Simulation summary

ωB97X-D3(BJ) gives the transition state of the gas-phase ligand exchange Sc(acac)3 + BH3 → ScH(acac)2 + BH2OC(CH3)(CHC(CH3)(O)) (singlet path, step 2 of 2; acac: acetylacetonate) a length of the Sc–O bond that is cleaved in the reaction of 2.31 angstrom, a Sc-O Mayer bond order (bond broken by the reaction) of 0.18, a length of the B–H bond that is cleaved in the reaction of 1.97 angstrom, a B-H Mayer bond order (bond broken by the reaction) of 0.26, a Sc–H distance (bond formed in the reaction) of 1.87 angstrom and a Mayer bond order of the Sc–H bond formed in the reaction of 0.72.